Computed values

With PBEsol, we obtain for the bcc W Σ19 (116)[1-10] symmetric tilt grain boundary containing C (areal solute density 1/0.62 nm⁻²) (remark: the same calculation in r2SCAN missed its lab check) a minimum segregation energy over all sites, relative to an interstitial site in bulk W (negative if bound) of -2.83 eV.